At the DFT-r2SCAN level, TiFeGe in F-43m shows a crystal density of 6.12 g/cm³, an atomisation energy per atom of 4.62 eV/atom and a N(EF) of 0.51 per eV per atom. At the DFT-r2SCAN level, CaPtCd2 in Pnma shows a crystal density of 8.53 g/cm³, an energy relative to competing phases of 7 meV per atom, an atomisation energy per atom of 3.10 eV/atom and a N(EF) of 0.46 per eV per atom. At the DFT-r2SCAN level, TbNiIn2 in Cmcm shows a crystal density of 9.00 g/cm³, an energy relative to competing phases of -20 meV per atom and a N(EF) of 0.42 per eV per atom. As measured, Pb2MoO5 (C2/m) has a density of 7.1 g/cm³ (single crystal). At the DFT-r2SCAN level, Pb2MoO5 in C2/m shows a crystal density of 7.01 g/cm³ and an atomisation energy per atom of 4.98 eV/atom. According to DFT-r2SCAN, KScTe2 in R-3m has a crystal density of 4.32 g/cm³, an energy relative to competing phases of -70 meV per atom and an atomisation energy per atom of 3.84 eV/atom. According to r2SCAN+rVV10, Lu2SbCl2 in P-3m1 has a crystal density of 6.90 g/cm³, an energy relative to competing phases of 127 meV per atom, an atomisation energy per atom of 4.69 eV/atom and a N(EF) of 0.28 per eV per atom. At the r2SCAN+rVV10 level, SnGe2Te3 in P3m1 shows a crystal density of 6.23 g/cm³, an energy relative to competing phases of 28 meV per atom and an atomisation energy per atom of 3.30 eV/atom. At the DFT-r2SCAN level, Pt3Ga in I4/mcm shows a crystal density of 18.16 g/cm³, an energy relative to competing phases of -36 meV per atom, an atomisation energy per atom of 5.45 eV/atom and a N(EF) of 0.53 per eV per atom. According to DFT-r2SCAN, MgP in Fm-3m has a crystal density of 2.44 g/cm³, an energy relative to competing phases of 430 meV per atom, an atomisation energy per atom of 2.84 eV/atom and a N(EF) of 0.73 per eV per atom. At the DFT-r2SCAN level, TlIn3I4 in Pm shows a crystal density of 5.69 g/cm³, an energy relative to competing phases of 1 meV per atom and an atomisation energy per atom of 2.38 eV/atom. When Rh2O3 (Pbcn) is measured, the density is 8.28 g/cm³ (high-pressure orthorhombic, directly measured density). At the DFT-r2SCAN level, Rh2O3 in Pbcn shows a crystal density of 8.31 g/cm³, an energy relative to competing phases of -33 meV per atom and an atomisation energy per atom of 4.77 eV/atom. At the DFT-r2SCAN level, Sr3CaTl12 in Im-3m shows a crystal density of 9.63 g/cm³, an energy relative to competing phases of 24 meV per atom, an atomisation energy per atom of 2.33 eV/atom and a N(EF) of 0.56 per eV per atom. At the DFT-r2SCAN level, Rb2ScReO6 in Fm-3m shows a crystal density of 6.25 g/cm³, an energy relative to competing phases of 84 meV per atom and an atomisation energy per atom of 5.39 eV/atom. When MgS (Fm-3m) is measured, the density is 2.68 g/cm³ (pycnometry) and the cohesive energy is 4 eV per atom (from formation heats). According to DFT-r2SCAN, MgS in F-43m has a crystal density of 2.06 g/cm³ and an atomisation energy per atom of 3.98 eV/atom. In experiments on PtBi2 (pyrite, Pa-3), the density is 13.526 g/cm³ (298 K). According to r2SCAN+rVV10, t-PtBi2 has a crystal density of 13.05 g/cm³, an energy relative to competing phases of 51 meV per atom, an atomisation energy per atom of 3.96 eV/atom and a N(EF) of 0.30 per eV per atom. At the r2SCAN+rVV10 level, TaNbSe2S4 in P21/m shows a crystal density of 5.85 g/cm³, an energy relative to competing phases of 22 meV per atom, an atomisation energy per atom of 4.99 eV/atom and a N(EF) of 0.33 per eV per atom. As measured, BiSCl (Pnma) has a density of 6.04 g/cm³ (298 K, X-ray). At the r2SCAN+rVV10 level, demicheleite-(Cl) (BiSCl) in Pnma shows a crystal density of 5.95 g/cm³, an energy relative to competing phases of -36 meV per atom and an atomisation energy per atom of 3.14 eV/atom. Experimentally, RaS (Fm-3m) has a density of 6.03 g/cm³. According to rev-vdW-DF2, RaS in Cmcm has a crystal density of 6.59 g/cm³ and an energy relative to competing phases of 100 meV per atom. At the DFT-r2SCAN level, Mo2AlSi3 in C2 shows a crystal density of 6.10 g/cm³, an energy relative to competing phases of 43 meV per atom, an atomisation energy per atom of 5.21 eV/atom and a N(EF) of 0.52 per eV per atom. According to r2SCAN+rVV10, Lu2HfSe4 in Cmmm has a crystal density of 8.43 g/cm³, an energy relative to competing phases of 89 meV per atom, an atomisation energy per atom of 5.61 eV/atom and a N(EF) of 0.42 per eV per atom. At the r2SCAN+U level, Li2FeCrO4 in R-3m shows a crystal density of 4.31 g/cm³ and an energy relative to competing phases of 19 meV per atom. At the DFT-r2SCAN level, WTeO6 in P21/c shows a crystal density of 6.86 g/cm³, an energy relative to competing phases of 25 meV per atom and an atomisation energy per atom of 5.01 eV/atom. In the lab, TiS2 (CdI2 type, P-3m1) shows a cohesive energy of 326.2 kcal/mol. In the lab, TiS2 (hexagonal, P-3m1) shows a density of 3.22 g/cm³. According to DFT-r2SCAN, TiS2 in P-3m1 has a crystal density of 1.55 g/cm³, an energy relative to competing phases of 19 meV per atom and an atomisation energy per atom of 5.01 eV/atom. According to DFT-r2SCAN, KCd(CO3)F in P-6m2 has a crystal density of 3.93 g/cm³, an energy relative to competing phases of 25 meV per atom and an atomisation energy per atom of 4.62 eV/atom. At the r2SCAN+rVV10 level, LuInSn2 in P4/mmm shows a crystal density of 9.00 g/cm³, an energy relative to competing phases of 48 meV per atom, an atomisation energy per atom of 3.92 eV/atom and a N(EF) of 0.44 per eV per atom. At the r2SCAN+rVV10 level, Lu(OH)2Cl in P21/m shows a crystal density of 6.02 g/cm³, an energy relative to competing phases of -44 meV per atom and an atomisation energy per atom of 5.03 eV/atom. At the r2SCAN+rVV10 level, MoTeO5 in C2 shows a crystal density of 5.46 g/cm³, an energy relative to competing phases of 22 meV per atom and an atomisation energy per atom of 4.91 eV/atom. At the DFT-r2SCAN level, InNbWO6 in Imma shows a crystal density of 5.78 g/cm³, an energy relative to competing phases of 83 meV per atom and an atomisation energy per atom of 6.05 eV/atom. Experimentally, GeS (Pnma) has a density of 4.2 g/cm³ (orthorhombic, B16 type) and a cohesive energy of 715 kJ/mol (heats of formation). At the DFT-r2SCAN level, orthorhombic GeS shows a crystal density of 3.93 g/cm³, an energy relative to competing phases of 44 meV per atom and an atomisation energy per atom of 3.67 eV/atom. According to r2SCAN+rVV10, B2OS2 in C2/c has a crystal density of 1.88 g/cm³ and an atomisation energy per atom of 5.39 eV/atom. At the DFT-r2SCAN level, KSbP2S6 in Pc shows a crystal density of 2.68 g/cm³, an energy relative to competing phases of 11 meV per atom and an atomisation energy per atom of 3.36 eV/atom. According to r2SCAN+rVV10, CaMn2As2 in P-3m1 has a crystal density of 4.69 g/cm³, an energy relative to competing phases of -162 meV per atom and an atomisation energy per atom of 3.96 eV/atom.